DFT results

Crystal, Space group, System, Theory, Remark, Formation energy [eV]
Ta2AgCu3, P3m1, "neutral Cu-on-Ag antisite, 24-atom cell, from the pure elements", optB88-vdW, doubtful: it includes the strain energy of another functional's geometry, -0.28
PtPdSi, F-43m, "neutral Si antisite on the Pt site, 24-atom cell, from the pure elements", PET-OMAD-S (machine-learned potential), -, 2.02
PtPdSi2, Pmc21, "neutral Si-on-Pd antisite, under -2% of biaxial strain in the (001) plane (on the ordered crystal's own axes), 32-atom cell, from the pure elements", LDA, doubtful: it includes the strain energy of another functional's geometry, 2.92
Ni3IrGe2Si2, I4mm, "neutral Ir antisite on the Ni site (next to 4 Ge and 2 Si), 32-atom cell, from the pure elements", PET-OMat-S (machine-learned potential), -, 0.16